DFT results

[r2SCAN] single missing O atom in a stack of amorphous HfO2 between two TiN(001) electrodes with 5.2 further O atoms per nm², within the amorphous HfO2 layer, d = 6.1 Å from the electrode's outermost plane, interface 1, 3 Hf neighbours, 8.6×10¹³ cm^-2 (remark: one site in one model; includes a wider rearrangement of the stack; a lone defect's would differ; not checked against measurements): formation energy at the electrode's Fermi level (against O2 molecules) = 3.56 eV, scavenging energy to move this site's O into the electrode (negative if favourable) (on an inner site of the electrode's N, which is pushed towards the interface or into it) = 4.05 eV, energy to move this site's O to the nearer interface (negative if favourable) = 1.72 eV
[PBE0-D3(BJ)//ωB97X-D3(BJ)] gaseous SiI(NMe2), name: (dimethylamido)iodosilicon (remark: not checked against measurements): vertical ionization energy = 8.43 eV, adiabatic ionization energy = 8.09 eV, vertical electron affinity = 0.24 eV, adiabatic electron affinity = 0.77 eV, anion vertical detachment energy = 1.55 eV
[r2SCAN] amorphous In-Ga-Zn oxide (In:Ga:Zn = 1:3:2), O atom (bonded to 1 In and 2 Ga; 3.84 Å from the defect) at an O vacancy (charge 0; the missing O was bonded to 1 In, 1 Ga and 1 Zn; nearest metals Zn at 1.7 Å, In at 2.0 Å, Ga at 2.6 Å, Zn at 3.2 Å and Ga at 3.6 Å) (remark: such values missed their lab check; a learned potential made the glass): quadrupole coupling C_Q of ¹⁷O = 2.13 MHz, field-gradient asymmetry η = 0.43
[ωB97M-V//r²SCAN+rVV10] SF6 adsorbed on α-cristobalite SiO2(101) with a mixed termination of 2.4 trimethylsiloxy and 2.4 OH nm⁻², intact molecule, surface coverage 0.61 nm^-2 (remark: not checked against measurements; one of several forms of this termination): adsorption energy (negative if bound) = -0.25 eV
[PBEsol ΔSCF on r²SCAN+rVV10 geometries] hydroxylated monoclinic HfO2(-111), with 2.3 terminal OH and 2.3 bridging OH per nm², C atom (in C8H21HfN2O; bonded to 3 H and C; one of 4 alike) of the adsorbed product of the step O-Hf(NEt2)3* + H2O → O-Hf(NEt2)2(OH)* + HNEt2 (earlier: Hf(NEt2)4 binds at O-H and loses NEt2 as HNEt2), coverage 0.76 per nm² (remark: not checked against measurements; the product may have lower forms): core-level C 1s binding-energy shift (relative to C bonded to 3 H and C in gaseous Hf(NEt2)4) = -0.30 eV
[scalar-relativistic ωB97M-V] free pair of neutral aluminum and cobalt atoms, lowest electronic state found, relative to the separated-atom limit (remark: not checked against measurements): interaction energy (1 Å apart) = 53.69 eV, interaction energy (1.1 Å apart) = 33.08 eV, interaction energy (1.2 Å apart) = 20.89 eV, interaction energy (1.3 Å apart) = 13.43 eV, interaction energy (1.4 Å apart) = 8.278 eV, interaction energy (1.5 Å apart) = 4.887 eV
[rev-vdW-DF2//r²SCAN+rVV10] atomic Cl adsorbed on hydroxylated β-Ga2O3(010), with 5.8 terminal OH and 5.8 bridging OH per nm², surface concentration 0.73E14 cm-2 (remark: not checked against measurements): adsorption energy (negative if bound) = -0.99 eV, adsorption energy (against half a free Cl2 molecule) = 0.43 eV
[r²SCAN+rVV10] boron-doped wurtzite AlN (4.17% of cation sites), (0001) film, -3% biaxial strain, Al46B2N48 SQS cell, homogeneous polarization switching via the h-BN-like structure (remark: not checked against measurements): switching barrier = 657.4 meV per formula unit, energy of the reversed state relative to the start, with the dopants left in place = 0.0 meV per formula unit
[DD-RSH-CAM] ceria (ceric oxide), substitutional tungsten on the cerium site (WCe) (remark: spin-orbit coupling matters here, and is left out; less sure for a partly filled d or f shell; r2SCAN misplaces the host's 4f levels): transition level above valence band (+2/+1) = 3.51 eV, transition level below conduction band (+2/+1) = 1.63 eV
[r2SCAN] amorphous multicomponent oxide with In, Ga and Zn cations in a mole ratio of 2:2:1, Ga atom (bonded to 4 O; 2.63 Å from the defect) at interstitial H (charge -1; as a hydroxyl; nearest metals Ga at 2.6 Å, In at 2.6 Å, Ga at 2.6 Å, In at 2.7 Å and Ga at 3.1 Å) (remark: such values missed their lab check; a learned potential made the glass; it may ionize in a larger cell; metals trap two of the electrons, and in HSE06 such forms are almost never as stable as charge +1): quadrupole coupling C_Q of ⁷¹Ga = -11.0 MHz, field-gradient asymmetry η = 0.13
[r²SCAN-D4//ωB97X-D3(BJ)] the gas-phase ion-pair formation e⁻ + AsH2(tBu) → AsH2⁻ + tBu⁺ + e⁻ (remark: not checked against measurements): thermochemical threshold energy at 0 K = 7.73 eV
[r²SCAN+rVV10] bare Mo(110) surface, inhibitor layer of 1,2,4-triazole (bound by triazole → C2H3N3*), surface cell area 1.54 nm² (remark: this method missed its lab check on layers' densities and losses): saturation coverage (until sites run out or further molecules gain over 2.0 eV less than the first) = 2.6 molecules per nm²
[binary-encounter-Bethe (BEB) theory on Hartree-Fock orbitals with an ωB97M-V threshold] gaseous MoCl4(OMe), name: tetrachloro(methoxo)molybdenum (remark: not checked against measurements; its ionization threshold is unsure; Hartree-Fock's electronic state may differ from DFT's): total electron-impact ionization cross section at 10 eV = 0.0738 Å², total electron-impact ionization cross section at 12 eV = 0.279 Å², total electron-impact ionization cross section at 15 eV = 2.07 Å², total electron-impact ionization cross section at 20 eV = 6.56 Å², total electron-impact ionization cross section at 30 eV = 13.0 Å², total electron-impact ionization cross section at 50 eV = 18.5 Å²
[harmonic transition-state theory on RPBE//rev-vdW-DF2] SiH3N(CH3)2(ads) → SiH2N(CH3)2(ads) + H(ads) on Si-terminated IrSi(011) (axes b < a < c) (remark: a pose with a barely broken bond is lower; it probably has a faster way to split; the saddle is mainly another motion than the bond's breaking): log10 of the forward rate constant in s⁻¹ (200 °C) = 10.7, log10 of the forward rate constant in s⁻¹ (300 °C) = 10.9, log10 of the forward rate constant in s⁻¹ (400 °C) = 11.0
[PBEsol on r²SCAN+rVV10 geometries] 180° domain boundary on (11-20) in wurtzite Al0.708Sc0.292N, a-plane (armchair) inversion domain boundary, one random occupation of 240 lattice sites (remark: not checked against measurements): wall energy = 216 mJ/m², mean barrier for the wall to move one step, held flat = 160 mJ/m²
[transition-state theory on r²SCAN+rVV10] pristine TiN(100), reaction RuO4 → RuO3* + O* at a full inhibitor layer of acetylacetone (enol) (bound by Hacac → C5H7O2* + ½ H2; 3.4 per nm²), 1.78 nm² surface unit cell, gas-phase pressure of 10 Pa (remark: not checked against measurements; each molecule is taken to wait as the bound ion; from a constrained structure, not a true saddle; its electronic state is in doubt; the adsorbed precursor is ionized, so this holds only at about one per cell; the rate leaves out the wait in a deeper state, so may be far too fast; the top may be a constrained point on the way into the layer; with estimated vibrations): log10 of the net rate per site in s⁻¹, ignoring competing reactions (150 °C) = 2.4, log10 of the net rate per site in s⁻¹, ignoring competing reactions (250 °C) = 4.0, log10 of the net rate per site in s⁻¹, ignoring competing reactions (350 °C) = 4.2